amorphous InGaZnO4, O atom (bonded to 2 Ga and 1 Zn; 2.45 Å from the defect) at an O vacancy holding one H (charge +1; as H on metal; the missing O was bonded to 2 Ga and 2 Zn; nearest metals Zn at 1.7 Å, Ga at 1.7 Å, Ga at 2.3 Å, Zn at 2.6 Å and Zn at 3.6 Å) by r²SCAN (remark: such values missed their lab check; a learned potential made the glass) => ¹⁷O quadrupolar coupling constant C_Q 3.92 MHz, asymmetry parameter η of the electric field gradient tensor 0.40
a-InGaZnO (In:Ga:Zn = 2:1:1), O atom (bonded to 1 In, 2 Ga and 1 Zn at 1.87 to 2.31 Å), defect-free quenched configuration #3 by r²SCAN with semicore states (remark: such values missed their lab check; a learned potential made the glass; the sign means little, as η is near 1) => ¹⁷O quadrupolar coupling constant C_Q 3.43 MHz
amorphous In-Zn oxide (In:Zn = 1:3), O atom (bonded to 1 In and 3 Zn at 1.91 to 2.16 Å) (the 2nd highest in coupling of 3 such), defect-free, quenched sample 4 by LAK on r²SCAN geometries (remark: such values missed their lab check; a learned potential made the glass) => ¹⁷O quadrupolar coupling constant C_Q 1.31 MHz
a-InGaO (In:Ga = 1:2), O atom (bonded to 3 Ga; 2.59 Å from the defect) at interstitial H (charge -1; as H on metal; nearest metals In at 1.8 Å, Ga at 2.1 Å, Ga at 3.1 Å, Ga at 3.4 Å and Ga at 3.7 Å) by r²SCAN (remark: such values missed their lab check; a learned potential made the glass; usually not the lowest form at this charge) => ¹⁷O quadrupolar coupling constant C_Q 5.19 MHz, asymmetry parameter η of the electric field gradient tensor 0.23
a-InGaZnO (In:Ga:Zn = 1:3:2), O atom (bonded to 2 Ga and 1 Zn at 1.84 to 1.99 Å), defect-free quenched configuration #7 by HSE06 on r²SCAN geometries (remark: such values missed their lab check; a learned potential made the glass) => ¹⁷O quadrupolar coupling constant C_Q 5.68 MHz
amorphous In-Ga-Zn oxide (In:Ga:Zn = 4:2:3), O atom (bonded to 1 In and 2 Ga at 1.85 to 2.05 Å), defect-free, quenched sample 1 by r²SCAN with semicore states (remark: such values missed their lab check; a learned potential made the glass) => ¹⁷O quadrupolar coupling constant C_Q 5.79 MHz
a-InGaZnO (In:Ga:Zn = 2:1:2), O atom (neighbours Zn at 1.98 Å (which has 4 O), Zn at 2.07 Å (4 O), In at 2.16 Å (6 O), In at 2.18 Å (6 O); 2.74 Å from the defect) at an O vacancy holding one H (charge +1; as H on metal; the missing O was bonded to 2 Ga and 1 Zn; nearest metals Ga at 1.8 Å, Zn at 2.1 Å, Ga at 2.3 Å, Zn at 2.9 Å and In at 3.2 Å) by LAK on r²SCAN geometries (remark: such values missed their lab check; a learned potential made the glass) => ¹⁷O quadrupolar coupling constant C_Q 2.59 MHz, asymmetry parameter η of the electric field gradient tensor 0.36
a-InGaO (In:Ga = 3:1), O atom (bonded to 3 Ga; 3.33 Å from the defect) at an O vacancy holding one H (charge -1; as H on metal; the missing O was bonded to 1 In and 2 Ga; nearest metals Ga at 1.8 Å, In at 2.0 Å, Ga at 2.7 Å, Ga at 3.0 Å and Ga at 3.5 Å) by LAK on r²SCAN geometries (remark: such values missed their lab check; a learned potential made the glass; it may ionize in a larger cell; metals trap two of the electrons, and in HSE06 such forms are almost never as stable as charge +1) => ¹⁷O quadrupolar coupling constant C_Q 6.22 MHz